DFT-PBEsol gives trigonal AsGa2In4P5 (P3m1, no. 156) a B0 of 68 GPa. PET-OMAD-S+D3(BJ) (machine-learned potential) predicts that cubic AsPdY (F-43m, no. 216) has a B0 of 120 GPa. PET-MAD-S 1.6 (machine-learned potential) gives Hf4PdGa (I422) a B0 of 121 GPa. MACE-MPA-0 (machine-learned potential) predicts that tetragonal Au2Ba4S8Sr (I4/mmm, no. 139) has a B0 of 40 GPa. PET-MAD-S 1.6 (machine-learned potential) predicts that monoclinic AuBrClCs4I (P2/m, no. 10) has a B0 of 11 GPa. DFT-PBEsol gives monoclinic GaZnZr (C2/m, no. 12) a B0 of 123 GPa. MACE-MPA-0 (machine-learned potential) predicts that tetragonal SiTiV (I4/mmm, no. 139) has a B0 of 138 GPa. PET-OMat-S (machine-learned potential) predicts that rhombohedral F6FePb (R-3, no. 148) has a B0 of 12 GPa. DFT (r2SCAN) gives tetragonal Mg5N2Sb2Sr (I4/mmm, no. 139) a B0 of 77 GPa. BLYP predicts that rhombohedral AuBa2BrO2 (R-3m, no. 166) has a B0 of 36 GPa. DFT-PBEsol predicts that rhombohedral CCdN2 (R-3m, no. 166) (remark: doubtful: it relaxed to a cell whose proportions differ from the given one's by over 8%) has a B0 of 98 GPa. hybrid DFT (HSE06) predicts that tetragonal CuIn2Zr (P4/mmm, no. 123) has a B0 of 98 GPa. PET-OMat-S (machine-learned potential) gives orthorhombic Ag2CuIr3Sc6 (Immm, no. 71) a B0 of 120 GPa. hybrid DFT (HSE06) predicts that cubic Ba3GaO (Pm-3m, no. 221) has a B0 of 34 GPa. DFT-PBEsol gives tetragonal FePt2Zn (P4/mmm, no. 123) a B0 of 217 GPa. hybrid DFT (HSE06) gives tetragonal Fe2HgY3 (P4/mmm, no. 123) (remark: not the ground state; doubtful) a B0 of 62 GPa. SevenNet-l3i5 (machine-learned potential) predicts that tetragonal Hf3NiRu2 (P4/mmm, no. 123) has a B0 of 182 GPa. MACE-MPA-0 (machine-learned potential) predicts that orthorhombic Au2CuIr6Ta3 (Immm, no. 71) has a B0 of 280 GPa. MACE-MPA-0 (machine-learned potential) gives monoclinic Sb3Se2TeY6 (C2/m, no. 12) a B0 of 60 GPa. MACE-MPA-0 (machine-learned potential) predicts that monoclinic AsGe2Mg2P3 (C2, no. 5) has a B0 of 68 GPa. DFT-PBEsol predicts that tetragonal Cu4YZn2 (I4/mmm, no. 139) has a B0 of 118 GPa. DFT-PBEsol gives Cu2InO4 (I41/a) (remark: doubtful) a B0 of 171 GPa. DFT-PBEsol predicts that tetragonal AgBeGeLiS4 (I-4, no. 82) has a B0 of 63 GPa. PET-MAD-S 1.6 (machine-learned potential) predicts that triclinic CaGaInS2Te2 (P1, no. 1) has a B0 of 22 GPa. DFT-PBEsol gives tetragonal ordered Ba0.5Sr0.5F2 (P4/nmm, no. 129) ((2,2) superlattice) a B0 of 67 GPa. SevenNet-l3i5 (machine-learned potential) predicts that tetragonal CaYZn (I4mm, no. 107) has a B0 of 30 GPa. hybrid DFT (HSE06) predicts that ZnPtH6 (R-3) has a B0 of 29 GPa. DFT-PBEsol predicts that orthorhombic CuO3Sr2 (Immm, no. 71) has a B0 of 108 GPa. DFT-PBEsol predicts that tetragonal IrPt3 (P4/mmm, no. 123) has a B0 of 310 GPa. PET-OMAD-S (machine-learned potential) predicts that monoclinic C4CaN4S4Sr (C2, no. 5) has a B0 of 23 GPa. MACE-MPA-0 (machine-learned potential) gives Ag4Zn2Al (I4/mmm) (remark: doubtful: it relaxed to a cell whose proportions differ from the given one's by over 8%) a B0 of 76 GPa. DFT-PBEsol gives monoclinic Ba5Se2SrTe4 (C2/m, no. 12) a B0 of 35 GPa.